When naquite (FeSi) is calculated with PBEsol, the lattice constant a is 4.423 Å, the crystallographic density Dx is 6.444 g/cc, the average nearest-neighbor distance ⟨dNN⟩ is 2.269 Å and the shortest Fe nearest-neighbor distance is 2.269 Å. In experiments on FeSi (P213), a = 4.517 Å (B20) and the density is 6.1 g/cm³ (300 K).
We ran PBE on NaLiAl2O4 (Pc) (+1% biaxial strain in the (100) plane) and found that its lattice constant a is 5.056 Å, its cell length b is 6.876 Å, its unit-cell parameter c is 5.459 Å, its crystallographic density Dx is 2.588 g/cc, its average nearest-neighbor distance ⟨dNN⟩ is 1.859 Å and its shortest center-to-vertex distance in the Al coordination polyhedron is 1.750 Å.
We ran rev-vdW-DF2 on rhombohedral AuFeOS (R3m) and found that its lattice constant a is 2.865 Å, its unit-cell parameter c is 24.88 Å, its crystallographic density Dx is 8.476 g/cc, its average nearest-neighbor distance ⟨dNN⟩ is 2.237 Å, its shortest center-to-vertex distance in the Fe coordination polyhedron is 1.924 Å and its largest Fe–ligand distance in the first coordination shell is 1.924 Å.
When orthorhombic AgMg2GaSe4 (Pmn21) (biaxially strained by +1.2% in the (010) plane) is calculated with r2SCAN, the lattice constant a is 8.557 Å, the cell length b is 7.012 Å, the unit-cell parameter c is 6.901 Å, the crystallographic density Dx is 4.348 g/cc, the average nearest-neighbor distance ⟨dNN⟩ is 2.487 Å and the shortest center-to-vertex distance in the Mg coordination polyhedron is 2.567 Å.
When Mg4Zn3O7 (Imm2) (+1% biaxial strain in the (010) plane) is calculated with PBE, the lattice constant a is 3.066 Å, the cell length b is 4.246 Å, the unit-cell parameter c is 21.44 Å, the crystallographic density Dx is 4.825 g/cc, the average nearest-neighbor distance ⟨dNN⟩ is 2.123 Å and the shortest center-to-vertex distance in the O coordination polyhedron is 2.123 Å.
We ran PBEsol on monoclinic BaSrTi2O6 (Cm) and found that its lattice constant a is 5.593 Å, its cell length b is 5.584 Å, its unit-cell parameter c is 7.892 Å, its crystallographic density Dx is 5.615 g/cc, its average nearest-neighbor distance ⟨dNN⟩ is 2.057 Å and its β (conventional cell) is 90.13 degrees.
When AlGaB2N4 (Amm2) is calculated with PBEsol, the lattice constant a is 2.805 Å, the cell length b is 5.604 Å, the unit-cell parameter c is 8.353 Å, the crystallographic density Dx is 4.409 g/cc, the average nearest-neighbor distance ⟨dNN⟩ is 1.692 Å and the shortest center-to-vertex distance in the Al coordination polyhedron is 1.851 Å.
When tetragonal LiFeSn4 (I4/mcm) is calculated with PBE, the lattice constant a is 6.583 Å and the unit-cell parameter c is 11.52 Å.
When trigonal HfWVC3 (P3m1) is calculated with PBE, the lattice constant a is 3.128 Å, the unit-cell parameter c is 7.531 Å, the crystallographic density Dx is 11.70 g/cc and the average nearest-neighbor distance ⟨dNN⟩ is 2.171 Å.
We ran PBEsol on orthorhombic NbWMo5 (Fmm2) (+1.6% [001] uniaxial strain) and found that its lattice constant a is 3.136 Å, its cell length b is 4.425 Å, its unit-cell parameter c is 31.72 Å, its crystallographic density Dx is 11.41 g/cc, its average nearest-neighbor distance ⟨dNN⟩ is 2.712 Å and its shortest center-to-vertex distance in the W coordination polyhedron is 2.712 Å.
We ran rev-vdW-DF2 on AlTiGeN (P-6m2) (at 6 GPa) and found that its lattice constant a is 3.016 Å, its unit-cell parameter c is 15.05 Å, its crystallographic density Dx is 4.522 g/cc, its average nearest-neighbor distance ⟨dNN⟩ is 2.340 Å, its shortest center-to-vertex distance in the Ti coordination polyhedron is 1.911 Å and its largest Ti–ligand distance in the first coordination shell is 1.911 Å.
We ran LDA on trigonal BAl5N5P (P3m1) (+1.6% [0001] uniaxial strain) and found that its lattice constant a is 3.098 Å, its unit-cell parameter c is 15.42 Å, its crystallographic density Dx is 3.195 g/cc, its average nearest-neighbor distance ⟨dNN⟩ is 1.843 Å, its shortest center-to-vertex distance in the B coordination polyhedron is 1.588 Å and its largest B–ligand distance in the first coordination shell is 1.588 Å.